Computed values

At the N12 level, trigonal SrPbTe2 in P-31m, #162 shows an energy of mixing from SrTe and PbTe in the P63/mmc structure of -0.199 meV/atom.